Computed values

Compound & Space group & System & Method & Result \\
\hline
Al4P3As & I-42m, No. 121 & - & r2SCAN & formation energy from the elements -0.7 eV atom⁻¹ \\
GeSi4C5 & R3m, No. 160 & - & SevenNet-l3i5+D3(BJ) (machine-learned potential) & bulk elastic modulus 215 GPa \\
PdRuSi & P-62m, No. 189 & +2% (0001) biaxial strain & PBEsol & net spin moment 0.1 μB per atom \\
Si2GeO6 & C222, No. 21 & - & PBEsol & maximum distance from Si to its first-shell neighbors 1.621 Å \\